Mg(C3H2O4)(OH)(H2O)3⁻ (aq), octahedral, singlet, ligand bound by 2 carboxyl O; ligand, in any protonation state: malonate; ωB97M-V/SMD//B3LYP-D4 with no outer waters; IAO-derived charge on the magnesium atom: 1.64 e; IAO partial charge summed over the malonate ligand: -1.86 e; net charge of the coordinated OH group in the intrinsic atomic orbital basis: -0.83 e; mean q_IAO per H₂O ligand: 0.01 e; most positive H atomic charge (IAO): 0.429 e
BaF2(111) facet, reaction Ba* + 2 F* + 2 HCl(g) → Ba vacancy + BaCl2(g) + 2 HF(g) at a top Ba atom (originally bonded to 7 F), cell area 1.48 nm²; rev-vdW-DF2//r2SCAN+rVV10 (remark: r2SCAN+rVV10 missed its lab check on which materials etch); overall reaction energy per atom removed: 5.19 eV
amorphous form of Ga2O3, O atom (of a hydroxyl; neighbours Ga at 1.89 Å (which has 4 O), Ga at 1.92 Å (4 O); H at 0.973 Å; 0.97 Å from the defect) at interstitial H (charge +1; as a hydroxyl; nearest metals Ga at 2.4 Å, Ga at 2.5 Å, Ga at 2.7 Å, Ga at 3.0 Å and Ga at 3.5 Å); r2SCAN with a full core hole (remark: such values missed their lab check; a learned potential made the glass; includes a lasting rearrangement of the glass); E_onset(with defect) − E_onset(without defect) for the same atom's O K-edge absorption: 1.51 eV; O K-edge XAS centroid shift vs. the same atom in the defect-free structure: 0.73 eV
4H-SiC [P63mc], Si on C's site next to a vacancy of C, in its lowest form at each charge; r²SCAN (remark: not checked against measurements); lowest principal value of the elastic dipole tensor for q = +2, E_F = E_VBM (positive = expansive): 13.3 eV; intermediate principal double-force moment of the defect (elastic dipole, positive = expansive), charge +2, Fermi level at the top of the valence band: 22.0 eV; most positive principal value of the elastic dipole tensor for charge state +2, Fermi level pinned at the VBM (positive for an expansive defect): 26.8 eV
lone Cl ad-atom on Rh(110); GGA-PBEsol; nearest-neighbor Rh distance at the saddle point of the minimum-barrier hop: 2.41 angstrom; adatom z coordinate at the saddle point of the easiest hop, with the clean surface's topmost atom at z = 0: 1.34 angstrom; net Bader charge at the saddle point of the lowest-energy hopping path: -0.42 e; unsigned Hirshfeld spin moment of the adatom in the transition state for the easiest hop: 0.00 Bohr magnetons
aqueous cleavage of the Si-H bond of SiH2(NH2)-H (a cluster model of hydrogen-rich nitride or polysilazane) by HF, 3 added explicit waters, c(etchant) = 1 mol/L, along the associative path; ωB97M-V/SMD//B3LYP-D4 (remark: this method missed its lab check); electronic energy of the pre-reaction complex with respect to the separated reactants: -35.6 kJ mol⁻¹; relative electronic energy of TS1 (Si–F bond forming, separated reactants = 0): -31.0 kJ mol⁻¹; electronic energy of INT1 (adduct) relative to the isolated reactants: -103.2 kJ mol⁻¹; electronic energy of TS2 (Si–O bond formation) relative to separated reactants: -53.6 kJ mol⁻¹; E_el(INT2, adduct) − E_el(separated reactants): -64.7 kJ mol⁻¹; electronic energy of the third transition state relative to the separated reactants (Si-H breaks and 3 H transfers): -4.3 kJ/mol
clean Pt(111), ordered monolayer of the phosphonic acid C8H19O3P (R-PO(OH)2 → RPO3H* + ½ H2, R = octyl), 1-molecule cell, 3.75 molecules/nm²; BEEF-vdW on rev-vdW-DF2 geometries (remark: this kind of calculation missed its lab check; such changes were mostly too negative); WF shift vs. uncoated substrate: -1.62 eV
silanol-terminated SiO2 (α-cristobalite, (101) face) with 4.9 single ≡Si–OH sites per nm², O atom (in C5H5O3Ru; bonded to O and C; one of 2 alike) of the adsorbed product of the step O-Ru(C5H5)* + O3 → O-Ru(C5H5O3)* (earlier: RuCp2 binds at O-H and loses Cp as CpH), θ = 0.61 nm⁻²; PBEsol ΔSCF on r2SCAN+rVV10 geometries (remark: not checked against measurements; the product may have lower forms); O 1s binding energy minus that of O bonded to O in gaseous O3: -2.65 eV
magnesium oxide MgO, Na-on-Mg substitution paired with a Ga-on-Mg substitution, charge 0, atom: Na with 6 O at 2.20 to 2.22 Å, part of the defect; PBEsol ΔSCF on r2SCAN geometries (remark: such values missed their lab check, which had only other elements); Na 1s BE shift referenced to the sodium-on-magnesium defect with charge -1: 0.44 eV
a-InGaZnO (In:Ga:Zn = 3:2:1), O atom (bonded to 1 In, 1 Ga and 2 Zn; to 1 Ga and 2 Zn without the defect; 2.70 Å from the defect) at an O vacancy holding one H (charge +1; as H on metal; the missing O was bonded to 2 In, 1 Ga and 1 Zn; nearest metals In at 2.0 Å, In at 2.1 Å, Ga at 2.7 Å, Zn at 2.9 Å and Zn at 3.0 Å); HSE06 on r2SCAN geometries (remark: such values missed their lab check; a learned potential made the glass); C_Q(¹⁷O): -3.17 MHz
a single Zn adatom at a B step (with a triangular microfacet) of Hf(0001); GGA-PBEsol (remark: the same calculation in r2SCAN+rVV10 missed its lab check on barriers); upper-terrace diffusion barrier (hopping): 0.202 eV; hop barrier for an adatom attached at the step's foot, moving along the step: 0.391 eV; hopping barrier for interlayer transport down the step, measured from the upper-edge site: 0.634 eV; additional step-edge barrier for hopping down, taken as descent saddle energy minus terrace saddle energy: 0.484 eV; step-descent barrier by exchange, from the upper step edge: 0.582 eV; E_ES (exchange), descent saddle relative to terrace saddle: 0.432 eV
Si(100)(2×1) with two F atoms per dimer (one on each Si), etch step (*Si)2SnF2 → the surface without it + SnF2(g) (SnF2 leaving; once the site has reacted with 1 F2; Sn in place of the reacting Si atom), in-plane cell area of 1.18 nm²; r2SCAN+rVV10 (remark: this method missed its lab check on barriers; a higher saddle may lie on the way; the saddle covers only a later part of the step; the saddle may be that of another motion); energy barrier: 1.34 eV; effective activation energy E_a,eff (largest rise from any state to any subsequent state, desorption included): 2.16 eV
a-InGaZnO (In:Ga:Zn = 3:1:1), O atom (of a hydroxyl; neighbours Ga at 1.88 Å (which has 4 O), Ga at 2.02 Å (5 O); H at 0.975 Å; 0.97 Å from the defect) at interstitial H (charge -1; as a hydroxyl; nearest metals Ga at 2.4 Å, Ga at 2.4 Å, In at 3.0 Å, In at 3.0 Å and Zn at 3.3 Å); HSE06 on r2SCAN geometries (remark: such values missed their lab check; a learned potential made the glass; metals trap two of the electrons, and in HSE06 such forms are almost never as stable as charge +1; includes a lasting rearrangement of the glass; the sign means little, as η is near 1); C_Q(¹⁷O): 6.86 MHz; η (EFG): 0.81
near-interface S_C in SiO2/4H-SiC (polar faces), site bound to 4 Si in 4H-SiC, 1.2 Å from interface 1, where its (0001) silicon face meets SiO2; TASK (remark: one site in one model; the same calculation in HSE06 missed its lab check); effective correlation energy U_eff at charge state +1: -0.07 eV
the gas-phase silylation ZrCl4 + Si2Cl6 → Zr(SiCl3)Cl3 + SiCl4; transition-state theory with Eckart tunneling on PBE0-D3(BJ)//ωB97X-D3(BJ) (remark: not checked against measurements); log10(k_∞/cm³ molecule⁻¹ s⁻¹) at 100 °C: -39.5; log10(k_∞/cm³ molecule⁻¹ s⁻¹) at 200 °C: -34.4; log10(k_∞/cm³ molecule⁻¹ s⁻¹) at 300 °C: -31.0; log10(k_∞/cm³ molecule⁻¹ s⁻¹) at 400 °C: -28.6
SiH3* on Si-terminated Mo3Si(110) precovered with 14.8 Si*/nm², A = 1.35 nm²; rev-vdW-DF2 (remark: the surface itself rearranges; the layer has a lower arrangement that the search missed); minimum Si-Si bond length between adsorbate and surface: 2.36 angstrom; maximum Si-H bond length within the adsorbate: 1.50 angstrom
loss of N(CH3)3 from surface-bound AlH2(N(CH3)3), giving AlH2* + N(CH3)3*, on Al/Ru-terminated RuAl(110); r2SCAN+rVV10//rev-vdW-DF2 (remark: this method puts whole depositions too far uphill; the slab's lower magnetic state isn't used); ΔE_rxn (species adsorbed separately): 0.61 eV
Mg at an Ru site in a-Ru80P20, site-averaged; PBEsol on r2SCAN geometries (remark: not checked against measurements; a learned potential made the glass; other atoms move most in some hops; some hops end in hardly any well; only 2 sites gave a value; sites were chosen for an easy hop of the host's atom); E_m (hop into adjacent Ru vacancy): 0.30 eV
hydroxylated (1-102) surface of α-Al2O3 with OH coverages of 4.1 nm⁻² (terminal) and 4.1 nm⁻² (bridging), C atom (bonded to H and 2 C) of intact adsorbed acetylacetone (enol), θ = 0.82 nm⁻²; r2SCAN+rVV10 (remark: at best metastable, as a reacted form is lower); interatomic distance between bonded C and H atoms: 1.08 angstrom; min. C-C bond distance: 1.38 angstrom; length of the longest carbon–carbon bond: 1.41 angstrom; perpendicular height above the outermost heavy atom of the adsorbate-free substrate: 2.3 angstrom
thermal ALD of W on W(110) from Cp2WH2, then CH3OH, doses: 10 Pa for 2 s then 100 Pa for 10 s, with 5 s purges; a mean-field microkinetic model on RPBE//rev-vdW-DF2 (worse than guessing on published processes) (remark: this model missed its lab check; the precursor already loosens a ligand as it lands; the model has no sink for the precursor's carbon, so any that stays limits growth; no growth of W, with solid C favoured; that may be false, as this functional puts deposition too far uphill); net W loading per cycle at T = 100 °C: 0.00 atoms/nm²; net W loading per cycle at T = 200 °C: 0.00 atoms/nm²; net W loading per cycle at T = 300 °C: 0.00 atoms/nm²; net W loading per cycle at T = 400 °C: 0.00 atoms/nm²
bare Al(111), surface Al atom (bonded to 9 Al, and to F of the adsorbate; 0.3 Å above the adsorbate-free surface's top heavy atom) beside reacted SF6 (split into F3S (with no bond to the surface) and 3 × F (on Al)), coverage 0.91 per nm²; PBEsol ΔSCF on r2SCAN+rVV10 geometries (remark: its lab check passed, but had no case like this; other products may be lower); BE(Al 2p3/2) relative to the Fermi edge with single-line experimental calibration: 72.97 eV; aluminum 2p3/2 core-electron binding energy shift (ΔCEBE) from the same level in the substrate: 0.33 eV
wurtzite GaN [P63mc], Al on Ga's site next to Fe on Ga's site, charge 0, spin 5/2, about C1 symmetry, nucleus: N with 3 Ga at 1.95 Å and 1 Fe at 1.97 Å, 1.97 Å from the atom with the most spin; r2SCAN on HSE06 geometries (remark: in a test radical the isotropic part was over 25% off the all-electron value); isotropic part of the nitrogen-14 hyperfine tensor: 6.41 MHz; ¹⁴N dipolar HFCC A_dip (A∥ = A_iso + 2A_dip): 1.01 MHz
amorphous Ga-Zn-O with Ga:Zn = 1:5, Ga atom (neighbours O at 1.88, 1.88 and 1.91 Å; H at 2.15 Å; nearest metal Zn at 2.86 Å; 1.57 Å from the defect) with the most spin in its sphere at an O vacancy holding one H (charge 0; as H on metal; the missing O was bonded to 1 Ga and 2 Zn; nearest metals Ga at 1.6 Å, Zn at 1.9 Å, Zn at 1.9 Å, Zn at 2.9 Å and Ga at 3.2 Å); HSE06 on r2SCAN geometries (remark: a learned potential made the glass; it may ionize in a larger cell; this form is never the stable one in HSE06); local s spin magnetization inside the PAW sphere: 0.095 electrons; p component of the local spin magnetization in the PAW sphere: 0.080 electrons; n_d↑ − n_d↓ in the atom's PAW sphere: 0.007 electrons
Ti(N(CH3)2)4 + 2 SiH2Cl2 → TiSi2 + 2 HN(CH3)2 + 2 CH3NCH2 + 4 HCl, with TiSi2 as the solid and all other species gaseous; rev-vdW-DF2 (remark: this method missed its lab check, putting depositions too far uphill); ΔE_el for the reaction: 5.29 eV; ΔG at 200 °C with each gas at 1 bar: 1.86 eV; ΔG at 300 °C with each gas at 1 bar: 1.20 eV; ΔG at 400 °C with each gas at 1 bar: 0.53 eV